First-principles data

r2SCAN on r2SCAN+rVV10 geometries predicts that a free-standing β-Ga2O3 (100) slab (C2/m phase) with 6 cation layers (1 NH3 adsorbed per side per 35 Å², (2×1) surface unit cell, indices of the 12.2 × 3.0 × 5.8 Å bulk cell) (remark: not checked against measurements) has a surface energy per unit area (mean of both faces, relative to the crystal and free NH3 at 0 K) of 0.30 J m-2, an energy relative to the bulk β (C2/m) phase and free NH3 at 0 K of 54.9 meV per cation and an adsorption energy per NH3 relative to the bare film (negative if favorable) of -0.827 eV.
HSE06 on r2SCAN geometries gives an O atom (bonded to 3 Ga and 1 Zn at 1.83 to 2.11 Å) in amorphous In-Ga-Zn oxide (In:Ga:Zn = 1:3:6) (defect-free, quenched sample 2) (remark: such values missed their lab check; a learned potential made the glass) a C_Q(¹⁷O) of 2.90 MHz.
LDA gives rutile TiO2 with 1 Zr for Ti in 8 formula units ((001) film at -2% biaxial strain, space group C2, the ideal rutile cell's axes a ≤ b, single domain at 0 K and fixed strain) (remark: the same calculation in r2SCAN+rVV10 missed its lab check; functionals disagree on whether it's polar; the cell is polar, so this may be a frozen ferroelectric's response; undoped rutile TiO2 comes out much too soft) a large-signal out-of-plane permittivity over ±1 MV/cm of 189, an induced OOP polarization at a bias field of 1 MV/cm of 16.61 μC/cm² and an ESD (1 MV/cm, field normal to film) of 7.60 J/cm³.
HSE06+rVV10 on r2SCAN+rVV10 geometries gives one Hf atom on free-standing monolayer 1H-WSe2 with one W vacancy (remark: the same calculation in r2SCAN+rVV10 missed its lab check) an Eb at the lowest-energy site, relative to the free atom (positive = bound) of 13.85 eV and a ΔE_min (ref. adatom on pristine sheet) of -12.20 eV.
r2SCAN+rVV10//rev-vdW-DF2 predicts that ruthenium acetylacetonate Ru(acac)3 on ruthenium (0001) precovered with aluminum at 13.2 atoms/nm² (1.59 nm² cell, acac: acetylacetonate) (remark: the same calculation in rev-vdW-DF2 missed its lab check on clean surfaces; the search may have missed a lower arrangement of the layer) has an energy of adsorption (negative = exothermic) of -0.69 eV.
r2SCAN with a full core hole predicts that an O atom (neighbours Zn at 1.96 Å (which has 4 O), Ga at 2.03 Å (5 O), In at 2.13 Å (5 O), In at 2.29 Å (6 O); 2.71 Å from the defect) at an O vacancy (charge +2; the missing O was bonded to 1 In, 1 Ga and 2 Zn; nearest metals Zn at 2.2 Å, Zn at 2.4 Å, In at 2.4 Å, Ga at 3.0 Å and In at 3.6 Å) in glassy InGaZnO4 (1 eV smearing, energy calibration from the experimental ZnO peak position) (remark: not checked against measurements; a learned potential made the glass; includes a lasting rearrangement of the glass) has a X-ray absorption cross-section σ at O K-edge peak 1 of 3 of 1.14 Mb, an O K-edge absorption cross section at the 2nd of 3 peaks of 0.54 Mb and a σ_abs at the 3rd of 3 O K-edge peaks of 0.60 Mb.
r2SCAN+rVV10 predicts that the reaction Hf(NMe2)4 → HfC8H24N4(H)* (in which the surface's O-H bond parts, with what it took from the surface in brackets; Hf(NMe2)4 = tetrakis(dimethylamido)hafnium) at a full inhibitor layer of 3-hexyne (bound by hexyne + H* → C6H11*; 2.5 per nm²) on amorphous HfO2 surface with an OH density of 6.7 nm⁻² (surface cell area 1.19 nm²) (remark: not checked against measurements; one patch of a glass that a learned potential made) has a transition-state energy relative to the separated reactants of 0.22 eV, a barrier height measured from the adsorbed state of 0.99 eV and an increase in TS energy caused by the inhibitor, relative to the uninhibited surface, each at its best site of 2.67 eV.
RPBE//rev-vdW-DF2 gives the surface reaction C2H5(ads) + O(ads) → C2H4(ads) + OH(ads) on W(110) an ETS − EIS, with the reactants adsorbed separately as the initial state of 1.37 eV.
optB88-vdW//r2SCAN+rVV10 gives tricarbonyl(trimethylenemethane)ruthenium adsorbed on a full inhibitor layer of acetic acid (bound by AcOH + OH* → C2H3O2* + H2O; 3.4 per nm²), less one molecule per cell, on amorphous WO3 with 4.1 OH/nm² (model of the native oxide on W) (surface cell area 1.46 nm²) (remark: not checked against measurements; one patch of a glass that a learned potential made) a non-dissociative adsorption energy (negative if bound) of -0.95 eV.
r2SCAN+rVV10//rev-vdW-DF2 gives Mo(CO)2(NO)(a) → Mo(CO)2(a) + NO(a) on the molybdenum (110) surface (remark: this method puts whole depositions too far uphill) an energy change of the surface reaction, each species adsorbed on its own of 0.01 eV.
transition-state theory on r2SCAN+rVV10 gives the reaction Cl* + aniline → NHPh* + HCl on Cl-terminated α-cristobalite SiO2(101) (4.9 Cl/nm²) (1.63 nm² periodic slab, gas held at 10 Pa) (remark: this method missed its lab check on sticking probabilities) an Arrhenius activation energy of the surface reaction starting from the adsorbed state at 250 °C of 1.06 eV, a log10 A (s⁻¹), reaction from the adsorbed state, 250 °C of 10.9, a common logarithm of the forward reaction rate coefficient (per second, from the adsorbed state) at 250 °C of 0.6, a common logarithm of the rate coefficient for the reverse process (per second) at 250 °C of 2.2 and a log10 of the reactive sticking coefficient at 250 °C of -12.7.
r2SCAN+rVV10 gives an As dangling bond (backed by one As, one Ga and one In) near the interface of Al2O3 on As-terminated In0.5Ga0.5As(001) (1.3 Å into the In0.5Ga0.5As from interface 1, the upper As-terminated (001) face of In0.5Ga0.5As against Al2O3, total charge 0, reaction: As-H + H2O → As-OH + H2) (remark: one path at one site in one model; an end point may not be fully relaxed; more than one step, with one saddle converged; the path dips below its end; not checked against measurements) an activation energy of the reverse reaction of 1.17 eV.
B2GP-PLYP-D3(BJ)//ωB97X-D3(BJ) gives electron ionization of gaseous P(OH)2 with neutral loss of P(OH) to leave OH⁺ and 2 free electrons (remark: not checked against measurements) a thermodynamic energy threshold E_thr at 0 K of 16.93 eV.
rev-vdW-DF2 gives MoOCl4 on clean RuAl(110) (coverage 1.00 per nm², reacted: split into MoOCl3 (on Al and Ru) and Cl (on Al and Ru), 1 Mo-Cl bond opened) (remark: the same calculation in r2SCAN+rVV10 missed its lab check; other products may be lower) a reactive adsorption energy relative to the gas-phase molecule (negative = exothermic) of -4.67 eV.
HSE06 on r2SCAN geometries gives an In atom (bonded to 5 O at 2.01 to 2.21 Å) in amorphous multicomponent oxide with In, Ga and Zn cations in a mole ratio of 4:2:3 (quenched structure 3, no defects) (remark: such values missed their lab check, which had only other elements; a learned potential made the glass) a ¹¹⁵In quadrupolar coupling constant C_Q of -163 MHz.
harmonic transition-state theory on optB88-vdW//rev-vdW-DF2 predicts that the reaction Ta((CH3)3CN)(CH3NCH2)(N(CH3)2)2* → Ta((CH3)3CN)(N(CH3)2)2* + CH3NCH2* on Si-terminated TaSi2(10-12) (remark: the same calculation in rev-vdW-DF2 missed its lab check on barriers) has a log10 k_fwd (s⁻¹) at 200 °C of 4.1, a log10 k_fwd (s⁻¹) at 300 °C of 5.6, a log10 k_fwd (s⁻¹) at 400 °C of 6.7 and a base-10 logarithm of the per-site reverse rate constant in s⁻¹ at 300 °C and unit coverages of -3.1.